Calculated properties

## ScPtCa₂O₆ (space group P2₁/c)
r2SCAN results
magnetization M: 0.10 μ_B/atom

## PtYBa₂O₆ (space group Fm-3m)
r2SCAN results
magnetization M: 0.10 μ_B/atom

## PuCeSr₂O₆ (space group P2₁/c)
r2SCAN results
magnetization M: 0.40 μ_B/atom

## C40 VSi₂ (space group P6₂22)
r2SCAN results
magnetization M: 0.06 μ_B/atom